Calculated properties

We ran r2SCAN+U on Mn2P4O13 [P21/c] and found that its compression modulus is 52 GPa.
When rhombohedral CuFeO3 (copper iron oxide) [No. 148] is calculated with r2SCAN+U+rVV10, the compression modulus is 213 GPa.
We ran DFT-r2SCAN on B1 LiCl and found that its compression modulus is 35 GPa. When it is measured, the bulk modulus is 29.8 GPa.
When Bi8S3 [R-3m] is calculated with r2SCAN+rVV10, the compression modulus is 37 GPa.
When C15 CaNi2 [Fd-3m] is calculated with DFT-r2SCAN, the compression modulus is 101 GPa.
When hexagonal Hf2ZrB6 (hafnium zirconium boride) [No. 191] is calculated with DFT-r2SCAN, the compression modulus is 252 GPa.
When orthorhombic Ga2Te2S [No. 44] is calculated with r2SCAN+rVV10, the compression modulus is 31 GPa.
When orthorhombic K2NaAlAs2 (potassium sodium aluminum arsenide) [No. 72] is calculated with DFT-r2SCAN, the compression modulus is 25 GPa.
We ran DFT-r2SCAN on orthorhombic intermetallic Mn3Ir5 [No. 65] and found that its compression modulus is 248 GPa.
When hexagonal Ni2SbTe [No. 187] is calculated with DFT-PBEsol, the compression modulus is 124 GPa.
When orthorhombic SiTe [No. 36] is calculated with DFT-r2SCAN, the compression modulus is 21 GPa.
When cubic intermetallic ScIn7 [No. 225] is calculated with DFT-r2SCAN, the compression modulus is 52 GPa.
When orthorhombic BaAg2SiTe4 [No. 23] is calculated with r2SCAN+rVV10, the compression modulus is 32 GPa.
We ran DFT-r2SCAN on Mg2TeO5 [Cmcm] and found that its compression modulus is 132 GPa.
When tetragonal intermetallic ZrInSn [No. 141] is calculated with DFT-r2SCAN, the compression modulus is 89 GPa.
We ran DFT-r2SCAN on tetragonal Hf2Si (hafnium silicide) [No. 140] and found that its compression modulus is 148 GPa.
We ran DFT-r2SCAN on tetragonal MgGeN2 [No. 122] and found that its compression modulus is 164 GPa.
When tetragonal ZnBeTe2 (zinc beryllium telluride) [No. 122] is calculated with DFT-r2SCAN, the compression modulus is 54 GPa.
When monoclinic NaAgCdS2 (sodium silver cadmium sulfide) [No. 10] is calculated with r2SCAN+rVV10, the compression modulus is 44 GPa.
We ran r2SCAN+U on monoclinic Mn(SeO3)2 [No. 14] and found that its compression modulus is 41 GPa.
We ran DFT-r2SCAN on SrY2O4 [Pnma] and found that its compression modulus is 121 GPa.
We ran r2SCAN+rVV10 on double perovskite Sr2InTaO6 and found that its compression modulus is 166 GPa.
We ran DFT-r2SCAN on cubic Hf6Fe16Si7 (hafnium iron silicide) [No. 225] and found that its compression modulus is 160 GPa.
When tetragonal BaZrN2 (barium zirconium nitride) [No. 129] is calculated with DFT-r2SCAN, the compression modulus is 108 GPa.